First-principles data

CdTe (cadmium telluride) (space group No. 136) by r²SCAN+rVV10 shifted to the HSE06 gap -> refractive index at 589 nm (across c) 2.91, refractive index at 589 nm (along c) 2.95; vs lab value: CdTe (F-43m): refractive index = 2.75 (below the absorption edge), refractive index = 2.6 (at 10000 nm)
C10H6Cl4CuF2N2 (space group No. 2) by r²SCAN+rVV10 shifted to the HSE06 gap -> refractive index at 589 nm (at 40° from a) 1.62, refractive index at 589 nm (at 47° from c) 1.83, refractive index at 589 nm (at 41° from b) 1.87
Sb2OSeS (space group No. 12) by r²SCAN+rVV10 shifted to the HSE06 gap -> refractive index at 589 nm (at 22° from a) 3.34, refractive index at 589 nm (at 36° from c) 3.68, refractive index at 589 nm (along b) 3.93
Fr2KAt3 (space group No. 164) by r²SCAN shifted to the HSE06 gap + SOC -> refractive index at 589 nm (across c) 1.92, refractive index at 589 nm (along c) 1.94
C8H8N2Na2O14U (space group P-1) by r²SCAN+U shifted to the HSE06 gap -> refractive index at 589 nm (at 42° from b) 1.58, refractive index at 589 nm (at 45° from a) 1.83, refractive index at 589 nm (at 35° from c) 1.88
C20H10CoN12 (space group No. 2) by r²SCAN+rVV10 shifted to the HSE06 gap -> refractive index at 589 nm (at 33° from c) 1.64, refractive index at 589 nm (at 46° from a) 1.77, refractive index at 589 nm (at 24° from b) 1.95
Na3AgF7 (sodium silver fluoride) (space group No. 8) by r²SCAN shifted to the HSE06 gap -> refractive index at 589 nm (at 50° from a) 1.89, refractive index at 589 nm (at 18° from c) 2.08, refractive index at 589 nm (along b) 2.27
Sc(NO3)3 (space group No. 14) by r²SCAN+rVV10 shifted to the HSE06 gap -> refractive index at 589 nm (along b) 1.75, refractive index at 589 nm (at 40° from c) 1.78, refractive index at 589 nm (at 46° from a) 1.87
Na4BeP2 (sodium beryllium phosphide) (space group No. 166) by r²SCAN shifted to the HSE06 gap -> refractive index at 589 nm (across c) 2.36, refractive index at 589 nm (along c) 2.85
NaLiCuH3 (sodium lithium copper hydride) (space group No. 11) by r²SCAN shifted to the HSE06 gap -> refractive index at 589 nm (at 28° from a) 1.87, refractive index at 589 nm (at 41° from c) 2.07, refractive index at 589 nm (along b) 2.29
PaAmO4 (protactinium americium oxide) (space group No. 123) by r²SCAN shifted to the HSE06 gap -> refractive index at 589 nm (across c) 2.44, refractive index at 589 nm (along c) 2.46
CuZn3W4O16 (copper zinc tungsten oxide) (space group No. 3) by r²SCAN shifted to the HSE06 gap -> refractive index at 589 nm (along b) 2.10, refractive index at 589 nm (at 5° from c) 2.21, refractive index at 589 nm (nearly perpendicular to the bc plane) 2.25
FrNiNbO2F4 (space group No. 5) by r²SCAN+U shifted to the HSE06 gap -> refractive index at 589 nm (at 11° from c) 1.71, refractive index at 589 nm (along b) 1.74, refractive index at 589 nm (at 34° from a) 1.87
CsAgPtF6 (space group P312) by r²SCAN shifted to the HSE06 gap -> refractive index at 589 nm (across c) 1.57, refractive index at 589 nm (along c) 1.53
MnSbO4 (space group No. 30) by r²SCAN+U shifted to the HSE06 gap -> refractive index at 589 nm (along a) 2.17, refractive index at 589 nm (along b) 2.68, refractive index at 589 nm (along c) 2.53
KRaTaS4 (potassium radium tantalum sulfide) (space group No. 11) by r²SCAN+rVV10 shifted to the HSE06 gap -> refractive index at 589 nm (nearly perpendicular to the ab plane) 2.19, refractive index at 589 nm (along b) 2.24, refractive index at 589 nm (at 4° from a) 2.26
Rb2BiNpTe4 (rubidium bismuth neptunium telluride) (space group No. 10) by r²SCAN+rVV10 shifted to the HSE06 gap -> refractive index at 589 nm (nearly perpendicular to the ab plane) 2.90, refractive index at 589 nm (at 7° from a) 3.23, refractive index at 589 nm (along b) 3.53
Mg3SnSe4 (magnesium tin selenide) (space group No. 121) by r²SCAN+rVV10 shifted to the HSE06 gap -> refractive index at 589 nm (across c) 2.90, refractive index at 589 nm (along c) 2.65
Ba2SiSe3S (space group No. 11) by r²SCAN+rVV10 shifted to the HSE06 gap -> refractive index at 589 nm (at 43° from a) 2.36, refractive index at 589 nm (along b) 2.40, refractive index at 589 nm (at 23° from c) 2.42
Ca10Al6Si13N30 (space group P1) by r²SCAN shifted to the HSE06 gap -> refractive index at 589 nm (at 35° from a) 2.09, refractive index at 589 nm (at 35° from b) 2.09, refractive index at 589 nm (perpendicular to the ab plane) 2.12
Mn3Ga2Cr12Se24 (manganese gallium chromium selenide) (space group No. 119) by r²SCAN shifted to the HSE06 gap -> refractive index at 589 nm (across c) 3.79, refractive index at 589 nm (along c) 3.80
Cs2Hg(CO3)2 (space group No. 12) by r²SCAN shifted to the HSE06 gap -> refractive index at 589 nm (at 29° from c) 1.61, refractive index at 589 nm (at 53° from a) 1.71, refractive index at 589 nm (along b) 1.81
Ba4(HF2)(PF6)3F4 (space group No. 2) by r²SCAN shifted to the HSE06 gap -> refractive index at 589 nm (at 37° from c) 1.44, refractive index at 589 nm (at 46° from a) 1.46, refractive index at 589 nm (at 36° from b) 1.47
BaSr2PbO5 (barium strontium lead oxide) (space group No. 71) by r²SCAN shifted to the HSE06 gap -> refractive index at 589 nm (along a) 2.04, refractive index at 589 nm (along b) 2.01, refractive index at 589 nm (along c) 2.04